Computed values

Hf3TiS8 (P-3m1), sheet, 1 layer by PBE+D3(BJ) → electron affinity 5.51 eV
β-Ge<sub>3</sub>N<sub>4</sub> by HSE → theoretical band gap 3.64 eV
Cs<sub>4</sub>SnPb<sub>3</sub>I<sub>12</sub> (Im-3m) by PET-MAD-S 1.6 (machine-learned potential) (remark: doubtful: the cell and its end members may not have kept one structure) → energy of mixing from CsSnI3 and CsPbI3 in the Pm-3m structure 1.363 meV/atom
(010)-oriented GeSi<sub>2</sub>N<sub>4</sub> surface (P2<sub>1</sub>/m), 6.0-Å-thick slab by GGA-PBE → ionization energy 6.15 eV
MnFeTe<sub>2</sub> (P-4m2) by rev-vdW-DF2 → magnetic moment 0.95 μB per atom
(110)-oriented Li<sub>2</sub>SiO<sub>3</sub> surface (Cmc2<sub>1</sub>), 4.6-Å-thick slab by DFT-LDA → ionization energy 6.77 eV
AuCuCd2Pb2 (F222) by PET-MAD-S 1.6 (machine-learned potential) → shear modulus (Hill average) 11.00 GPa, Young's modulus (Hill average) 31.14 GPa
Ga2Al2AsSb3 (Pm) by GGA-PBEsol → volume 27.2 Å³ per atom